First-principles data

r2SCAN run on CaRhAl5 (P4/mmm, tetragonal), substitutional Zr on the Ca site (Zr_Ca), 1 of 4 replaced finished: energy of substitution = -1.67 eV
r2SCAN run on double perovskite Sr2AlTaO6 (Fm-3m, cubic), substitutional In on the Al site (In_Al), 1 of 4 replaced (remark: doubtful) finished: calculated largest gap near EF = 4.222 eV
MACE-MPA-0 (machine-learned potential) run on Cd2MgZnO4 (P1, triclinic) finished: aggregate shear-wave velocity VS = 2.311 km/s, Debye temperature from elastic constants = 318.5 K
r2SCAN run on Ti2NbMn3 (P4/mmm, tetragonal), substitutional Ta on the Ti site (Ta_Ti), 1 of 8 replaced (remark: doubtful) finished: energy of substitution = 0.14 eV
LDA run on In3GaAl4P8 (P3m1), Zn substituting for Ga, 1 in 4 (remark: doubtful: it includes the strain energy of another functional's geometry) finished: energy of substitution = 0.81 eV
HSE06 run on TaCuAl6 (P4/mmm, tetragonal), neutral Al-on-Ta antisite (Al_Ta), supercell of 32 atoms finished: density of states N(E) averaged over approximately EF ± 0.4 eV = 0.377 states/eV per atom
PBEsol run on In6Ga4As5P3Sb2 (Cm) finished: mean atomic volume = 26.3 Å³ per atom
PBEsol run on CaAg2SiSe4 (I222, orthorhombic) finished: enthalpy of formation = -0.66 eV atom⁻¹
r2SCAN+rVV10 run on RuO2 (Pa-3, cubic), substitutional Br on the O site (Br_O), 1 of 16 replaced finished: density of states N(E) averaged over approximately EF ± 0.4 eV = 0.503 states/eV per atom
r2SCAN run on Ca2IrNi4Sb3 (C222, orthorhombic) finished: density of states N(E) averaged over approximately EF ± 0.4 eV = 0.812 states/eV per atom
rSCAN run on BaPtAuAsSb (P4/nmm, tetragonal) finished: calculated energy gap = 0.00 eV
vdW-DF run on Ti2W2CN (I-4m2, tetragonal), (100) slab, 4.2 Å thick film finished: work function Φ = 3.50 eV
LDA run on rock-salt InP (Fm-3m, cubic), substitutional S on the P site (S_P), 1 of 16 replaced (remark: doubtful: it includes the strain energy of another functional's geometry) finished: energy of substitution = -1.69 eV
PET-OMAD-S (machine-learned potential) run on AuSn4Sb2 (C2/m) finished: enthalpy of formation = 0.00 eV atom⁻¹
r2SCAN+SOC run on MgZr3N (Pm-3m, cubic), substitutional Bi on the Zr site (Bi_Zr), 1 of 24 replaced finished: energy of substitution = 3.24 eV
LDA run on BaSn2Te3 (C2/c, monoclinic) (remark: doubtful) finished: mean atomic volume = 34.4 Å³ per atom